* Fe4Ni3 (space group R3m), (11-20) surface, 6.2 Å film: DFT (LDA) (remark: doubtful: it includes the strain energy of another functional's geometry) surface energy 3.2 J/m²
* NbAs (space group I41md), Pt substituting for As, 1 in 18: DFT-HSE06 (remark: doubtful: it includes the strain energy of another functional's geometry) substitution energy 2.9 eV
* AsCuGeS (space group R3m, #160), (11-20) face, film thickness 9.6 Å: r2SCAN+SOC calculated band gap 0.3 eV
* AlFr2Sb2 (space group C2/c, #15), Pb-for-Al substitution (PbAl), 1-in-6 replacement: r2SCAN+rVV10+SOC (remark: doubtful: the average over energy may be far from the value at the Fermi level itself, and can even change the other way) density of states within about 0.4 eV of the Fermi level 0.668 states/eV per atom
* Mg2Rh (space group I4/mcm), Li substituting for Mg, 1 in 16: DFT-PBEsol substitution energy 0.7 eV
* HfSe3TeTi (space group P2_1/m, #11), Nb-for-Ti substitution (NbTi), 1-in-4 replacement: PET-OMat-S (machine-learned potential) (remark: doubtful: it includes the strain energy of another functional's geometry) substitution energy 1.0 eV
* AgLaS2SrTe (space group Cmcm, #63): DFT-PBEsol formation energy -1.5 eV per atom
* A15 niobium-tin (space group Pm-3n, #223), Hf-for-Nb substitution (HfNb), 1-in-24 replacement: PET-OMAD-S (machine-learned potential) substitution energy -0.1 eV
* W3MoS6Se2 (space group P-6m2), neutral Se vacancy, 36-atom cell: DFT-HSE06 calculated widest gap near the Fermi level 0.679 eV, calculated gap between filled and empty levels 0.679 eV
* C5SiTa4Zr2 (space group Pm, #6), neutral Ta vacancy (VTa) (6-fold site), 24-atom host supercell, chemical potentials taken from the elemental phases: DFT-r2SCAN formation energy 4.8 eV
* B4La2Mn2Rh3 (space group Fmmm, #69): DFT-r2SCAN density of states within about 0.4 eV of the Fermi level 0.298 states/eV per atom, spin polarisation near the Fermi level -31.57 %, largest spin moment on one atom 2.012 μB, energy of mixing from La2Mn5B4 and La2Rh5B4 in the Fmmm structure -31.6 meV/atom
* BiLa2Rh2, (100) thin film, ~8 Å thick, indexed on the ordered crystal's axes: DFT-PBEsol (remark: doubtful) mean distance to the nearest neighbour 2.655 Å
* Cu6Pd (space group R-3m, #166), Pt-for-Cu substitution (PtCu) (site 3 of 3), 1-in-24 replacement: DFT-HSE06 substitution energy -0.7 eV
* ordered AlP0.5As0.5 (space group R-3m, #166), (11-20) face, film thickness 5.4 Å: DFT-HSE06 density of states within about 0.2 eV of the Fermi level 0.204 states/eV per atom
* Co4GeNb4Si3 (space group P-43m, #215): DFT-r2SCAN electron effective mass 0.24 electron masses
* CdCl2-type cadmium bromide, 2D slab, 5 layers thick: DFT (LDA) ionization energy 7.3 eV